According to r2SCAN with a full core hole, an O atom (of a hydroxyl; neighbours In at 2.20 Å (which has 6 O), In at 2.21 Å (5 O); H at 1.002 Å; 1.0 Å from the defect) at interstitial H (charge +1; as a hydroxyl; nearest metals In at 2.4 Å, In at 2.6 Å, Ga at 3.0 Å, In at 3.1 Å and In at 3.3 Å) in amorphous multicomponent oxide with In, Ga and Zn cations in a mole ratio of 3:2:1 (remark: such values missed their lab check; a learned potential made the glass) has an O K-edge XAS onset shift vs. the same atom in the defect-free structure of 1.37 eV and an O K-edge XAS centroid shift vs. the same atom in the defect-free structure of 1.32 eV.
According to r2SCAN+rVV10, (10-10) cleavage of SnS2 [P-3m1] (1T-type polytype) (remark: this method missed its lab check; leaves out plastic flow and lattice trapping) has an ideally brittle (Griffith) mode I toughness, minimised over crack front orientation of 0.268 MPa m^0.5 and an ideally brittle (Griffith) mode I toughness, maximised over crack front orientation of 0.378 MPa m^0.5.
According to r²SCAN, an O atom (bonded to 2 Ga and 1 Zn; 2.65 Å from the defect) at interstitial H (charge +1; as a hydroxyl; nearest metals Ga at 2.3 Å, Ga at 2.6 Å, Ga at 2.7 Å, Ga at 3.1 Å and Ga at 3.3 Å) in amorphous GaZnO_x (Ga/Zn = 2/1) (remark: not checked against measurements; a learned potential made the glass; includes a lasting rearrangement of the glass; without the cell's charged background, about 0.2 eV higher per unit of positive charge; with the core hole its sign may differ) has an initial-state O 1s core-level binding energy shift relative to the O average in the defect-free film of -0.83 eV and an initial-state chemical shift of the O 1s XPS binding energy from the same atom's defect-free value of -0.19 eV.
According to r2SCAN+rVV10, 2H-MoS2 (P63/mmc) with Cl on 2.08% of the S sites (7.7×10²⁰ cm⁻³) (bulk layered crystal, periodic array of neutral dopants, at the undoped r2SCAN+rVV10 lattice, site symmetry m) (remark: not checked against measurements; another form is close in energy, and other methods may prefer it) has an average relative lattice constant change expected on relaxing the supercell of 0.082 %, a relative change in lattice parameter c on relaxing the cell of 0.099 %, an in-plane lattice strain (⊥ c) on relaxing the cell of 0.074 %, a linear lattice strain per unit dopant concentration of 1.07 Å³ and a calculated lattice-strain component of ΔE_g upon doping of 0.004 eV.
According to HSE06 on r2SCAN geometries, the 54 In atoms in amorphous InGaO_x (In/Ga = 3/1) (quenched sample no. 8, free of defects) (remark: such values missed their lab check, which had only other elements; a learned potential made the glass) has an average magnitude of the ¹¹⁵In quadrupole coupling constant C_Q over all In atoms of 201 MHz, a ⟨abs(C_Q)⟩ of ¹¹⁵In over the 18 sites with 5 In–O bonds each of 218 MHz and a ⟨abs(C_Q)⟩ of ¹¹⁵In over the 33 sites with 6 In–O bonds each of 192 MHz.
At the CCSD(T)//PBE0-D3(BJ) level, the gas-phase reaction ZrCl3(OAc) → ZrCl3 + OAc (remark: not checked against measurements; the program warned about an electronic state) shows a bond dissociation enthalpy at 298 K of 521.6 kJ/mol.
According to HSE, B on As's site in Al8SbAs7 [F-43m] (an ordered alloy, on the 4b site with 4 Al neighbours at a mean 2.48 Å) has a r_min(B–Al), charge state q = -1 of 2.10 Å, an off-centre displacement of the B atom at charge -1 of 0.02 Å, a r_min(B–Al), charge state q = -2 of 2.10 Å and an off-centre displacement of the B atom at charge -2 of 0.02 Å.
According to TASK, N on O's site near the interface of SiO2 on the polar faces of Al0.25Ga0.75N (2.5 Å into the amorphous SiO2 from interface 2, the N face, (000-1), of Al0.25Ga0.75N against SiO2, at a site bonded to 2 Si) (remark: one site in one model; includes a wider rearrangement of the stack; not converged with the cell's size; the same calculation in HSE06 missed its lab check) has a (+3/+2) charge transition level above the VBM of Al0.25Ga0.75N of 0.52 eV and a (+2/+1) charge transition level above the VBM of Al0.25Ga0.75N of 0.19 eV.
According to HSE, scandium on the hafnium site adjacent to hydrogen at an interstitial site in ordered Hf0.5Zr0.5O2 [Pc] (ordered alloy, lowest-energy configuration for each charge state) (remark: not checked against measurements) has a lowest eigenvalue of the elastic dipole tensor in charge state -2, with the Fermi level at the VBM (positive for lattice expansion) of -2.4 eV, an intermediate principal value of the elastic dipole tensor (positive = expansive) for charge state -2, Fermi level at the VBM of 7.8 eV and a P_max(q = -2, E_F = E_VBM), largest eigenvalue of the elastic dipole tensor (positive = expansion) of 12.1 eV.
According to ωB97X-D3(BJ), gaseous Al(CH3CH2O)F2 has a permanent electric dipole moment (μ) of 2.44 D.
According to ωB97X-D3(BJ), gas-phase abstraction from CrO2Cl2 by SiCl3 to form CrO2Cl and SiCl4 has a Hirshfeld partial charge on the Cr atom of the first product of 0.77 e, a new Si–Cl bond length in the second product of 2.02 Å, a Mayer bond index for the Si-Cl bond formed in the second product of 1.25 and a Si Hirshfeld charge (product 2) of 0.34 e.
At the r²SCAN level, carbon on the oxygen site adjacent to carbon on the oxygen site in o-HfO2 [Pca21] (charge -1, at a 4-fold site of O, C1 symmetry, atom: the other of the defect's two C, with 1 C, 4 Hf and 1 O as neighbours) shows an on-site force constant along the stiffest axis (all other atoms fixed) of 29.5 eV/Å², an on-site force constant along the intermediate principal axis (all other atoms fixed) of 21.7 eV/Å² and a smallest eigenvalue of the on-site force-constant matrix with all other atoms held fixed of 9.73 eV/Å².
At the BEEF-vdW on rev-vdW-DF2 geometries level, an ordered monolayer of the thiol C7H8S (R-SH → RS* + ½ H2, R = benzyl) on uncoated TiN(100) substrate (grafting density 3.2 molecules/nm², 2 per simulation cell) (remark: this kind of calculation missed its lab check; such changes were mostly too negative) shows a work function shift relative to the uncoated surface of 1.08 eV.
According to HSE06 (relaxed in HSE06) + transition-state theory with r2SCAN prefactors, interstitial H in amorphous Sn-Zn oxide (Sn:Zn = 1:1) (mean over samples) (remark: a learned potential made the glass; the activation energy is too high, to judge by measurements on In-Ga-Zn oxides) has a base-10 logarithm of the defect diffusivity in cm²/s at 100 °C, Fermi energy at the conduction band edge, with trapping at charge -1 of -17.5, a base-10 logarithm of the defect diffusivity in cm²/s at 200 °C, Fermi energy at the conduction band edge, with trapping at charge -1 of -14.1, a base-10 logarithm of the defect diffusivity in cm²/s at 300 °C, Fermi energy at the conduction band edge, with trapping at charge -1 of -11.9 and a base-10 logarithm of the defect diffusivity in cm²/s at 400 °C, Fermi energy at the conduction band edge, with trapping at charge -1 of -10.4.
At the r2SCAN-D4//ωB97X-D3(BJ) level, the gas-phase reaction Mo(MeCp)(CO)(NO) + SiH3NHSiH3 → MoH(N(SiH3)2)(MeCp)(CO)(NO) (second reactant: a molecular model of an imide bridge; surface modeled: silicon nitride) (remark: not checked against measurements) shows a singlet TS enthalpy relative to isolated reactants (T = 298 K) of -44.2 kJ/mol.
According to optB88-vdW//rev-vdW-DF2, Hf(CH3O)(MeCp)2 adsorbed on Hf/N-terminated HfN(100) (remark: the same calculation in rev-vdW-DF2 missed its lab check) has a formation energy w.r.t. Hf(s) + CH4(g) + H2O(g) + H2(g) of 8.46 eV.